Relaxed structures from a DFT study of interstitial B at the coincidence interface of Al-terminated θ-CuAl2(001) with Ta-terminated WC-type TaN(0001)

They can include metastable forms and reference structures, such as a clean host or a free molecule. Learned potentials proposed many of the starting structures, and made any amorphous part.

A periodic cell (Al62BCu31N45Ta60), relaxed in r2SCAN with the first 48 atoms held:
199
Lattice="6.0007 6.0007 0 -12.0015 6.0007 0 -0.9272 -0.064 23.9931" pbc="T T T"
Cu -1.676 2.666 0.045
Cu 0.016 4.354 0.049
Al -8.408 5.082 0.227
Al -3.831 6.52 0.214
Al -1 6.489 0.239
Al 1.745 6.916 0.224
Al -7.107 9.763 0.186
Al -3.812 3.678 0.258
Al -6.543 7.135 0.324
Al -4.467 9.224 0.326
Al 0.644 2.031 0.43
Al 2.367 4.183 0.426
Al 4.484 6.301 0.42
Al -0.233 8.9 1.346
N -9.531 5.256 20.32
N -7.523 7.259 20.347
N -5.535 9.249 20.348
N -1.137 2.862 20.418
N -3.934 3.651 20.368
N -6.737 4.447 20.389
N 0.883 4.844 20.41
N -1.928 5.659 20.368
N -12.331 6.046 20.366
N -4.745 6.469 20.356
N 2.879 6.842 20.411
N 0.071 7.654 20.395
N -10.321 8.055 20.365
N -2.721 8.462 20.39
N -8.333 10.058 20.376
Ta -4.314 2.047 21.843
Ta -5.137 4.861 21.806
Ta -7.973 5.676 21.791
Ta -0.339 6.023 21.839
Ta -10.721 6.429 21.774
Ta -3.154 6.846 21.805
Ta -8.712 8.436 21.81
Ta -3.969 9.682 21.793
Ta -6.727 10.421 21.815
Ta -1.525 1.22 21.89
Ta 0.488 3.234 21.888
Ta -2.366 4.076 21.852
Ta 2.478 5.23 21.939
Ta -5.948 7.657 21.87
Ta -1.124 8.832 21.93
Cu -6.841 4.748 23.86
Cu -3.059 8.53 23.858
Cu -11.805 5.641 23.961
Cu -9.945 7.494 23.956
Cu -5.826 10.95 1.941
Cu -2.876 2.054 1.961
Cu 0.571 5.561 1.986
Cu -8.278 8.497 1.953
Cu -5.423 5.404 2.06
Cu -2.659 8.176 2.097
Al -1.395 4.048 2.445
Al -9.729 6.404 2.532
Al -0.617 1.268 3.005
Al 1.414 3.288 3.019
Al -7.767 4.469 3.243
Al -4.626 3.262 3.324
Al 4.253 4.426 3.287
Al -3.351 6.127 3.306
Al -6.507 7.351 3.278
Al -4.56 9.296 3.294
Al 2.417 6.237 3.387
Al -0.589 7.331 3.401
Cu -2.547 2.346 4.322
Cu 0.291 5.227 4.34
Cu -8.638 8.214 4.291
Cu -5.577 11.367 4.28
Cu -5.626 5.337 4.424
Cu -2.597 8.324 4.501
Al -3.524 4.371 5.425
Al -6.634 9.322 5.421
Al 2.367 4.325 5.547
Al -10.652 7.347 5.452
Al -6.566 3.294 5.577
Al -0.51 3.252 5.619
Al -7.717 6.194 5.633
Al 4.317 6.315 5.557
Al -4.673 7.446 5.577
Al 1.306 7.355 5.564
Al -1.698 6.275 5.7
Al -3.64 10.305 5.741
Cu -2.584 2.409 6.713
Cu -8.65 8.332 6.71
Cu -5.678 11.444 6.693
Cu -5.446 5.34 6.785
Cu 0.351 5.338 6.771
Cu -2.525 8.346 6.979
Cu -5.352 9.069 7.46
Al -5.088 2.806 7.945
Al -9.566 6.263 7.939
Al 2.356 6.36 7.871
Al -7.713 10.368 7.939
Al -7.431 4.395 7.991
Al -3.091 4.768 7.981
Al -0.508 1.413 8.108
Al 1.489 3.546 8.105
Al -6.776 7.133 8.118
Al -1.023 6.721 8.355
Cu -0.854 3.972 8.521
Al -4.055 7.23 8.5
Cu -3.529 9.722 8.939
Cu -2.78 2.459 8.993
Cu -5.545 11.103 9.001
Cu -5.301 5.059 9.139
Cu -8.688 8.274 9.125
B 2.644 4.977 9.452
Al 0.803 4.763 10.707
Al -1.172 2.843 10.811
Al -3.949 3.623 10.815
Al -6.891 4.395 10.825
Al -9.586 5.301 10.846
Al -1.887 5.595 10.776
Al 2.861 6.836 10.765
Al 0.003 7.625 10.806
Al -2.709 8.352 10.848
Al -5.442 9.264 10.781
Al -0.347 0.123 10.942
Al -4.735 6.505 10.944
Al -7.459 7.181 10.858
Al -10.354 8.005 10.86
Al -8.152 9.975 10.889
Ta -1.529 1.23 13.128
Ta -4.337 2.016 13.089
Ta 0.485 3.225 13.09
Ta -2.32 4.03 13.101
Ta -5.123 4.822 13.134
Ta 2.48 5.225 13.146
Ta -7.915 5.638 13.103
Ta -0.309 6.015 13.104
Ta -10.703 6.429 13.147
Ta -3.103 6.817 13.13
Ta -5.919 7.651 13.115
Ta -8.719 8.441 13.149
Ta -1.121 8.823 13.116
Ta -3.91 9.631 13.143
Ta -6.702 10.441 13.143
N -1.13 2.844 14.584
N -3.933 3.635 14.577
N -6.732 4.44 14.585
N 0.878 4.834 14.586
N -9.522 5.245 14.594
N -1.917 5.64 14.586
N -12.331 6.05 14.6
N -4.729 6.445 14.585
N 2.868 6.839 14.591
N -7.523 7.246 14.589
N 0.069 7.634 14.581
N -10.331 8.054 14.596
N -2.72 8.438 14.591
N -5.522 9.249 14.598
N -8.331 10.051 14.601
Ta -1.528 1.244 16.036
Ta -4.327 2.039 16.026
Ta 0.473 3.243 16.032
Ta -2.325 4.038 16.025
Ta -5.124 4.838 16.023
Ta 2.474 5.242 16.039
Ta -7.922 5.641 16.023
Ta -0.323 6.038 16.029
Ta -10.726 6.446 16.03
Ta -3.121 6.838 16.027
Ta -5.921 7.641 16.025
Ta -8.725 8.445 16.032
Ta -1.121 8.837 16.03
Ta -3.92 9.641 16.026
Ta -6.725 10.446 16.034
N -1.13 2.848 17.492
N -3.928 3.642 17.482
N -6.727 4.442 17.479
N 0.871 4.846 17.495
N -9.527 5.247 17.469
N -1.925 5.644 17.483
N -12.335 6.053 17.482
N -4.728 6.446 17.476
N 2.871 6.848 17.495
N -7.526 7.248 17.473
N 0.073 7.645 17.488
N -10.333 8.055 17.48
N -2.722 8.445 17.481
N -5.528 9.248 17.475
N -8.333 10.053 17.486
Ta -4.328 2.044 18.946
Ta -2.327 4.046 18.941
Ta -5.127 4.845 18.929
Ta -7.924 5.645 18.917
Ta -0.324 6.047 18.946
Ta -10.73 6.451 18.916
Ta -3.124 6.848 18.93
Ta -5.926 7.648 18.925
Ta -8.727 8.45 18.927
Ta -3.923 9.646 18.918
Ta -6.729 10.449 18.929
Ta -1.529 1.25 18.956
Ta 0.471 3.249 18.955
Ta 2.473 5.249 18.96
Ta -1.124 8.846 18.952

A periodic cell (Al62BCu31N45Ta60), relaxed in r2SCAN with the first 48 atoms held:
199
Lattice="6.0007 6.0007 0 -12.0015 6.0007 0 -0.9272 -0.064 23.9931" pbc="T T T"
Cu -1.676 2.666 0.045
Cu 0.016 4.354 0.049
Al -8.408 5.082 0.227
Al -3.831 6.52 0.214
Al -1 6.489 0.239
Al 1.745 6.916 0.224
Al -7.107 9.763 0.186
Al -3.812 3.678 0.258
Al -6.543 7.135 0.324
Al -4.467 9.224 0.326
Al 0.644 2.031 0.43
Al 2.367 4.183 0.426
Al 4.484 6.301 0.42
Al -0.233 8.9 1.346
N -9.531 5.256 20.32
N -7.523 7.259 20.347
N -5.535 9.249 20.348
N -1.137 2.862 20.418
N -3.934 3.651 20.368
N -6.737 4.447 20.389
N 0.883 4.844 20.41
N -1.928 5.659 20.368
N -12.331 6.046 20.366
N -4.745 6.469 20.356
N 2.879 6.842 20.411
N 0.071 7.654 20.395
N -10.321 8.055 20.365
N -2.721 8.462 20.39
N -8.333 10.058 20.376
Ta -4.314 2.047 21.843
Ta -5.137 4.861 21.806
Ta -7.973 5.676 21.791
Ta -0.339 6.023 21.839
Ta -10.721 6.429 21.774
Ta -3.154 6.846 21.805
Ta -8.712 8.436 21.81
Ta -3.969 9.682 21.793
Ta -6.727 10.421 21.815
Ta -1.525 1.22 21.89
Ta 0.488 3.234 21.888
Ta -2.366 4.076 21.852
Ta 2.478 5.23 21.939
Ta -5.948 7.657 21.87
Ta -1.124 8.832 21.93
Cu -6.841 4.748 23.86
Cu -3.059 8.53 23.858
Cu -11.805 5.641 23.961
Cu -9.945 7.494 23.956
Cu -2.863 2.04 1.939
Cu -8.217 8.459 1.946
Cu -5.77 10.878 1.915
Cu 0.62 5.512 2.006
Cu -5.349 5.344 2.061
Cu -2.573 8.088 2.094
Al -1.356 4.021 2.438
Al -9.663 6.368 2.514
Al -0.556 1.224 2.96
Al 1.481 3.249 3.037
Al -4.572 3.234 3.338
Al -7.693 4.428 3.267
Al -3.269 6.063 3.306
Al -6.427 7.287 3.271
Al -4.476 9.224 3.266
Al -7.674 10.394 3.269
Al 2.501 6.218 3.362
Al -0.495 7.281 3.407
Cu -5.433 11.332 4.208
Cu -2.451 2.349 4.266
Cu -8.543 8.171 4.278
Cu 0.453 5.22 4.409
Cu -5.516 5.281 4.445
Cu -2.505 8.254 4.493
Al 4.489 6.305 5.446
Al -10.574 7.323 5.441
Al -6.507 9.264 5.362
Al 2.539 4.29 5.536
Al -3.392 4.375 5.451
Al -6.482 3.24 5.605
Al -0.437 3.246 5.586
Al -7.59 6.126 5.633
Al 1.407 7.322 5.574
Al -4.56 7.363 5.574
Al -1.52 6.237 5.734
Al -3.494 10.242 5.706
Cu -5.522 11.325 6.601
Cu -2.54 2.393 6.651
Cu -8.534 8.205 6.675
Cu -5.344 5.271 6.819
Cu 0.545 5.262 6.894
Cu -2.455 8.283 6.983
Cu -5.251 8.973 7.423
Al 2.669 6.192 7.726
Al -7.561 10.178 7.813
Al -0.475 1.287 7.859
Al 1.525 3.191 7.934
Al -4.969 2.617 8.049
Al -7.364 4.324 7.989
Al -9.53 6.23 7.959
Al -2.988 4.559 8.099
Al -6.688 7.061 8.176
Al -0.986 6.618 8.399
Al -3.944 7.125 8.486
Cu -0.677 3.906 8.633
Cu -3.515 9.727 8.924
Cu -2.527 2.175 8.982
Cu -5.571 11.098 8.97
Cu -8.605 8.271 9.126
Cu -5.226 4.963 9.169
B 4.238 5.888 9.214
Al 3.698 4.178 10.718
Al 1.649 2.079 10.82
Al -3.887 3.537 10.778
Al -6.896 4.408 10.827
Al 0.797 4.812 10.82
Al -9.609 5.308 10.833
Al -1.929 5.628 10.823
Al 2.888 6.772 10.848
Al 0.017 7.625 10.816
Al -5.507 9.285 10.807
Al -1.171 2.894 10.893
Al -4.757 6.518 10.934
Al -7.467 7.189 10.88
Al -2.741 8.385 10.866
Al -0.415 0.106 10.957
Ta -4.35 2.04 13.111
Ta 0.467 3.241 13.131
Ta -2.341 4.053 13.121
Ta -5.135 4.831 13.13
Ta 2.463 5.234 13.11
Ta -7.934 5.642 13.101
Ta -0.333 6.036 13.141
Ta -10.723 6.446 13.124
Ta -3.125 6.832 13.139
Ta -5.931 7.654 13.121
Ta -8.732 8.452 13.133
Ta -1.133 8.832 13.115
Ta -3.928 9.641 13.147
Ta -6.731 10.436 13.12
Ta -1.542 1.25 13.15
N -1.146 2.863 14.603
N -3.946 3.647 14.589
N -6.743 4.449 14.584
N 0.858 4.848 14.594
N -9.54 5.256 14.587
N -1.936 5.652 14.603
N -12.342 6.053 14.592
N -4.742 6.448 14.591
N 2.851 6.85 14.595
N -7.539 7.255 14.583
N 0.058 7.648 14.596
N -10.338 8.059 14.592
N -2.733 8.449 14.595
N -5.537 9.254 14.594
N -8.347 10.058 14.591
Ta -1.538 1.25 16.039
Ta -4.336 2.045 16.035
Ta 0.463 3.251 16.04
Ta -2.335 4.047 16.038
Ta -5.135 4.845 16.027
Ta 2.465 5.25 16.037
Ta -7.934 5.649 16.02
Ta -0.333 6.047 16.041
Ta -10.737 6.452 16.025
Ta -3.132 6.846 16.034
Ta -5.933 7.648 16.025
Ta -8.735 8.451 16.026
Ta -1.132 8.847 16.033
Ta -3.932 9.649 16.025
Ta -6.737 10.453 16.027
N -1.137 2.852 17.498
N -3.936 3.648 17.489
N -6.735 4.447 17.48
N 0.867 4.851 17.5
N -9.535 5.253 17.468
N -1.933 5.651 17.491
N -12.342 6.055 17.48
N -4.736 6.452 17.479
N 2.864 6.851 17.498
N -7.535 7.253 17.471
N 0.066 7.651 17.494
N -10.339 8.058 17.48
N -2.73 8.451 17.483
N -5.536 9.253 17.473
N -8.339 10.057 17.483
Ta -4.331 2.046 18.949
Ta -2.33 4.049 18.945
Ta -5.132 4.848 18.931
Ta -7.929 5.648 18.915
Ta -0.327 6.05 18.95
Ta -10.734 6.453 18.915
Ta -3.128 6.851 18.932
Ta -5.93 7.651 18.924
Ta -8.731 8.453 18.925
Ta -3.928 9.649 18.917
Ta -6.733 10.451 18.927
Ta -1.532 1.251 18.957
Ta 0.468 3.251 18.957
Ta 2.47 5.25 18.959
Ta -1.128 8.849 18.953

A periodic cell (Al62BCu31N45Ta60), relaxed in r2SCAN with the first 48 atoms held:
199
Lattice="6.0007 6.0007 0 -12.0015 6.0007 0 -0.9272 -0.064 23.9931" pbc="T T T"
Cu -1.676 2.666 0.045
Cu 0.016 4.354 0.049
Al -8.408 5.082 0.227
Al -3.831 6.52 0.214
Al -1 6.489 0.239
Al 1.745 6.916 0.224
Al -7.107 9.763 0.186
Al -3.812 3.678 0.258
Al -6.543 7.135 0.324
Al -4.467 9.224 0.326
Al 0.644 2.031 0.43
Al 2.367 4.183 0.426
Al 4.484 6.301 0.42
Al -0.233 8.9 1.346
N -9.531 5.256 20.32
N -7.523 7.259 20.347
N -5.535 9.249 20.348
N -1.137 2.862 20.418
N -3.934 3.651 20.368
N -6.737 4.447 20.389
N 0.883 4.844 20.41
N -1.928 5.659 20.368
N -12.331 6.046 20.366
N -4.745 6.469 20.356
N 2.879 6.842 20.411
N 0.071 7.654 20.395
N -10.321 8.055 20.365
N -2.721 8.462 20.39
N -8.333 10.058 20.376
Ta -4.314 2.047 21.843
Ta -5.137 4.861 21.806
Ta -7.973 5.676 21.791
Ta -0.339 6.023 21.839
Ta -10.721 6.429 21.774
Ta -3.154 6.846 21.805
Ta -8.712 8.436 21.81
Ta -3.969 9.682 21.793
Ta -6.727 10.421 21.815
Ta -1.525 1.22 21.89
Ta 0.488 3.234 21.888
Ta -2.366 4.076 21.852
Ta 2.478 5.23 21.939
Ta -5.948 7.657 21.87
Ta -1.124 8.832 21.93
Cu -6.841 4.748 23.86
Cu -3.059 8.53 23.858
Cu -11.805 5.641 23.961
Cu -9.945 7.494 23.956
Cu -8.239 8.45 1.94
Cu -5.801 10.882 1.911
Cu -2.864 2.015 1.953
Cu 0.598 5.507 2.013
Cu -5.359 5.341 2.057
Cu -2.595 8.074 2.088
Al -1.378 4.005 2.433
Al -9.699 6.346 2.521
Al -0.582 1.211 2.977
Al 1.428 3.227 3.043
Al -4.521 9.205 3.248
Al -4.594 3.202 3.339
Al -7.728 4.4 3.257
Al -3.289 6.038 3.311
Al -6.466 7.273 3.269
Al -7.717 10.367 3.269
Al 2.456 6.194 3.387
Al -0.524 7.27 3.421
Cu -5.514 11.284 4.21
Cu -2.497 2.304 4.3
Cu -8.621 8.121 4.254
Cu 0.393 5.188 4.416
Cu -5.554 5.261 4.426
Cu -2.551 8.228 4.487
Al -10.654 7.263 5.434
Al -6.612 9.19 5.384
Al -3.46 4.319 5.452
Al 4.386 6.244 5.469
Al -6.521 3.213 5.592
Al -0.505 3.214 5.591
Al 2.46 4.24 5.578
Al -7.646 6.089 5.6
Al 1.36 7.251 5.636
Al -4.614 7.352 5.566
Al -1.595 6.195 5.747
Al -3.583 10.212 5.669
Cu -5.668 11.249 6.579
Cu -2.595 2.321 6.684
Cu -8.618 8.164 6.662
Cu -5.418 5.253 6.801
Cu 0.488 5.218 6.901
Cu -2.507 8.262 6.962
Cu -5.316 8.974 7.448
Al -9.523 6.042 7.798
Al -0.651 1.175 7.921
Al 1.301 3.014 7.866
Al -7.695 10.165 7.874
Al -4.96 2.732 7.978
Al -7.385 4.283 8.01
Al -2.985 4.686 8.009
Al 2.514 6.212 8.017
Al -6.784 7.056 8.142
Al -0.962 6.763 8.373
Al -4.037 7.146 8.475
Cu -0.719 4.192 8.781
Cu -2.613 2.37 8.997
Cu -3.495 9.633 8.952
Cu -5.56 11.01 8.961
Cu -8.808 8.135 9.113
Cu -5.247 4.992 9.152
B -10.893 7.048 9.247
Al -8.314 10.069 10.729
Al -3.91 3.609 10.812
Al -6.903 4.417 10.832
Al 0.803 4.858 10.803
Al -9.598 5.349 10.814
Al -1.882 5.64 10.811
Al 2.82 6.872 10.816
Al 0.029 7.665 10.831
Al -5.433 9.248 10.763
Al -0.289 0.242 10.891
Al -1.164 2.919 10.877
Al -4.731 6.493 10.937
Al -7.458 7.212 10.871
Al -2.688 8.345 10.862
Al 1.62 2.171 10.972
Ta -1.529 1.256 13.127
Ta -4.336 2.051 13.115
Ta 0.469 3.259 13.148
Ta -2.335 4.066 13.124
Ta -5.13 4.842 13.14
Ta 2.481 5.25 13.096
Ta -7.922 5.651 13.102
Ta -0.32 6.047 13.139
Ta -3.113 6.838 13.139
Ta -5.918 7.665 13.108
Ta -8.713 8.46 13.139
Ta -1.123 8.844 13.126
Ta -3.913 9.647 13.134
Ta -6.716 10.457 13.087
Ta -10.707 6.442 13.164
N -1.139 2.861 14.601
N -3.939 3.656 14.593
N -6.735 4.457 14.591
N 0.876 4.863 14.595
N -9.522 5.253 14.593
N -1.925 5.66 14.604
N -12.338 6.062 14.589
N -4.734 6.458 14.591
N 2.863 6.857 14.587
N -7.526 7.262 14.583
N 0.067 7.658 14.599
N -10.331 8.071 14.601
N -2.727 8.455 14.595
N -5.532 9.269 14.581
N -8.33 10.07 14.579
Ta -1.53 1.254 16.036
Ta -4.329 2.052 16.036
Ta 0.473 3.257 16.042
Ta -2.328 4.052 16.038
Ta -5.128 4.852 16.03
Ta 2.474 5.257 16.033
Ta -7.925 5.655 16.022
Ta -0.325 6.053 16.041
Ta -10.728 6.457 16.029
Ta -3.126 6.852 16.034
Ta -5.926 7.656 16.022
Ta -8.726 8.459 16.026
Ta -1.126 8.852 16.036
Ta -3.926 9.654 16.023
Ta -6.729 10.459 16.02
N -1.132 2.856 17.497
N -3.931 3.652 17.489
N -6.731 4.452 17.482
N 0.873 4.856 17.499
N -9.53 5.256 17.468
N -1.928 5.654 17.491
N -12.337 6.059 17.478
N -4.732 6.457 17.479
N 2.87 6.855 17.496
N -7.529 7.258 17.471
N 0.071 7.655 17.495
N -10.333 8.063 17.481
N -2.726 8.455 17.484
N -5.532 9.257 17.471
N -8.333 10.062 17.48
Ta -4.328 2.048 18.949
Ta -2.327 4.051 18.945
Ta -5.129 4.85 18.932
Ta -7.926 5.65 18.916
Ta -0.324 6.052 18.95
Ta -10.731 6.455 18.915
Ta -3.126 6.853 18.932
Ta -5.928 7.653 18.924
Ta -8.728 8.456 18.925
Ta -3.925 9.651 18.917
Ta -6.73 10.454 18.925
Ta -1.529 1.253 18.957
Ta 0.471 3.253 18.957
Ta 2.473 5.252 18.959
Ta -1.126 8.851 18.954

A periodic cell (Al62BCu31N45Ta60), relaxed in r2SCAN with the first 48 atoms held:
199
Lattice="6.0007 6.0007 0 -12.0015 6.0007 0 -0.9272 -0.064 23.9931" pbc="T T T"
Cu -1.676 2.666 0.045
Cu 0.016 4.354 0.049
Al -8.408 5.082 0.227
Al -3.831 6.52 0.214
Al -1 6.489 0.239
Al 1.745 6.916 0.224
Al -7.107 9.763 0.186
Al -3.812 3.678 0.258
Al -6.543 7.135 0.324
Al -4.467 9.224 0.326
Al 0.644 2.031 0.43
Al 2.367 4.183 0.426
Al 4.484 6.301 0.42
Al -0.233 8.9 1.346
N -9.531 5.256 20.32
N -7.523 7.259 20.347
N -5.535 9.249 20.348
N -1.137 2.862 20.418
N -3.934 3.651 20.368
N -6.737 4.447 20.389
N 0.883 4.844 20.41
N -1.928 5.659 20.368
N -12.331 6.046 20.366
N -4.745 6.469 20.356
N 2.879 6.842 20.411
N 0.071 7.654 20.395
N -10.321 8.055 20.365
N -2.721 8.462 20.39
N -8.333 10.058 20.376
Ta -4.314 2.047 21.843
Ta -5.137 4.861 21.806
Ta -7.973 5.676 21.791
Ta -0.339 6.023 21.839
Ta -10.721 6.429 21.774
Ta -3.154 6.846 21.805
Ta -8.712 8.436 21.81
Ta -3.969 9.682 21.793
Ta -6.727 10.421 21.815
Ta -1.525 1.22 21.89
Ta 0.488 3.234 21.888
Ta -2.366 4.076 21.852
Ta 2.478 5.23 21.939
Ta -5.948 7.657 21.87
Ta -1.124 8.832 21.93
Cu -6.841 4.748 23.86
Cu -3.059 8.53 23.858
Cu -11.805 5.641 23.961
Cu -9.945 7.494 23.956
Cu -8.239 8.479 1.945
Cu -5.791 10.908 1.93
Cu -2.862 2.038 1.955
Cu 0.606 5.527 2.009
Cu -5.372 5.364 2.053
Cu -2.599 8.128 2.097
Al -1.359 4.022 2.425
Al -9.692 6.383 2.515
Al -0.576 1.234 2.981
Al 1.449 3.267 3.053
Al -4.589 3.232 3.335
Al -7.728 4.443 3.253
Al -3.3 6.091 3.292
Al -6.452 7.319 3.266
Al -4.506 9.255 3.279
Al -7.707 10.411 3.276
Al 2.471 6.228 3.392
Al -0.522 7.295 3.413
Cu -2.467 2.355 4.298
Cu -8.585 8.176 4.269
Cu -5.499 11.343 4.253
Cu 0.406 5.235 4.416
Cu -5.563 5.298 4.418
Cu -2.536 8.272 4.497
Al -3.434 4.379 5.411
Al -10.612 7.335 5.449
Al -6.571 9.285 5.388
Al 4.431 6.325 5.527
Al -6.503 3.247 5.581
Al -0.444 3.265 5.637
Al 2.488 4.312 5.563
Al -7.636 6.146 5.616
Al 1.401 7.324 5.617
Al -4.615 7.394 5.556
Al -1.577 6.244 5.73
Al -3.559 10.274 5.715
Cu -2.528 2.41 6.683
Cu -8.571 8.236 6.664
Cu -5.59 11.379 6.66
Cu -5.379 5.283 6.783
Cu 0.498 5.309 6.907
Cu -2.501 8.318 6.964
Cu -5.272 9.011 7.414
Al 1.459 3.2 7.91
Al 2.572 6.266 7.907
Al -7.623 10.253 7.864
Al -5.068 2.726 7.981
Al -7.403 4.366 7.965
Al -3.067 4.699 7.991
Al -9.543 6.235 7.955
Al -0.602 1.242 8.112
Al -6.724 7.096 8.129
Al -1.072 6.669 8.373
Al -4.001 7.189 8.498
Cu -0.781 3.928 8.571
Cu -3.506 9.713 8.925
Cu -2.754 2.41 8.979
Cu -5.546 11.05 8.991
Cu -5.303 5.053 9.13
Cu -8.64 8.292 9.09
Al 0.81 4.602 10.505
Al 2.986 6.804 10.695
Al -0.107 7.785 10.651
Al -1.207 2.859 10.835
Al -3.92 3.674 10.787
Al -6.906 4.443 10.822
Al -9.594 5.287 10.843
Al -1.973 5.638 10.778
Al -10.302 8.017 10.843
Al -5.474 9.278 10.804
Al -8.229 10.006 10.79
Al -0.334 0.122 10.925
Al -4.76 6.504 10.943
Al -7.486 7.207 10.867
Al -2.767 8.384 10.87
B 1.139 6.376 11.518
Ta -1.514 1.246 13.133
Ta -4.338 2.016 13.084
Ta 0.475 3.21 13.091
Ta -2.327 4.045 13.106
Ta -5.132 4.824 13.137
Ta 2.473 5.242 13.085
Ta -7.929 5.648 13.105
Ta -0.334 6.031 13.142
Ta -10.713 6.441 13.134
Ta -3.119 6.832 13.14
Ta -5.928 7.654 13.115
Ta -1.149 8.853 13.12
Ta -3.923 9.645 13.149
Ta -6.721 10.441 13.134
Ta -8.718 8.453 13.153
N -1.137 2.854 14.591
N -3.941 3.647 14.576
N -6.742 4.447 14.59
N 0.871 4.849 14.571
N -9.531 5.255 14.594
N -1.947 5.646 14.601
N -12.334 6.054 14.598
N -4.741 6.45 14.591
N 2.857 6.844 14.572
N -7.53 7.252 14.591
N 0.064 7.644 14.582
N -10.338 8.061 14.594
N -2.732 8.448 14.6
N -5.535 9.258 14.596
N -8.334 10.054 14.589
Ta -1.534 1.249 16.035
Ta -4.333 2.045 16.024
Ta 0.468 3.251 16.03
Ta -2.333 4.043 16.03
Ta -5.132 4.844 16.026
Ta 2.468 5.248 16.026
Ta -7.929 5.648 16.025
Ta -0.332 6.044 16.035
Ta -10.733 6.453 16.029
Ta -3.132 6.845 16.033
Ta -5.93 7.647 16.026
Ta -8.731 8.451 16.029
Ta -1.128 8.843 16.034
Ta -3.929 9.648 16.028
Ta -6.732 10.453 16.029
N -1.134 2.852 17.492
N -3.933 3.646 17.483
N -6.732 4.446 17.481
N 0.869 4.851 17.492
N -9.532 5.252 17.471
N -1.931 5.648 17.487
N -12.34 6.057 17.481
N -4.734 6.45 17.479
N 2.866 6.85 17.491
N -7.532 7.253 17.474
N 0.069 7.649 17.488
N -10.338 8.06 17.48
N -2.728 8.45 17.484
N -5.534 9.252 17.475
N -8.338 10.058 17.481
Ta -4.33 2.045 18.946
Ta -2.329 4.048 18.942
Ta -5.13 4.846 18.931
Ta -7.927 5.647 18.917
Ta -0.325 6.049 18.947
Ta -10.732 6.453 18.916
Ta -3.127 6.85 18.932
Ta -5.929 7.65 18.925
Ta -8.73 8.454 18.926
Ta -3.926 9.649 18.919
Ta -6.732 10.452 18.927
Ta -1.531 1.252 18.955
Ta 0.469 3.251 18.954
Ta 2.471 5.251 18.956
Ta -1.127 8.848 18.953
